Simulation summary

| compound | symmetry | functional | result |
|---|---|---|---|
| ErCdNpO₆ | P4₂nm, #102 | r²SCAN shifted to the HSE06 gap | static index of refraction (electronic only) 2.16; ion-clamped dielectric constant 4.67; refractive index n (λ = 589 nm) 2.26; optical anisotropy Δn in the long-wavelength limit 0.070; optical birefringence at 589 nm 0.069; Abbe value 15 |
| SrGa₂P₂ | P6₃/mmc, #194 | r²SCAN shifted to the HSE06 gap | static index of refraction (electronic only) 3.19; ion-clamped dielectric constant 10.2; refractive index n (λ = 589 nm) 3.70; optical anisotropy Δn in the long-wavelength limit 0.134; optical birefringence at 589 nm 0.284; threshold energy for direct absorption of 1 per micrometer 1.44 eV |